DFT results

(ethylcyclopentadienyl)(pyrrolyl)ruthenium adsorbed on a full inhibitor layer of aniline (bound by aniline → C6H6N* + ½ H2; 5.4 per nm²), less one molecule per cell, on bare Cu(111) surface (1.48 nm² supercell) was studied in r²SCAN+rVV10 (remark: not checked against measurements), where its energy change on adsorption of the intact molecule (negative if bound) equals -0.60 eV.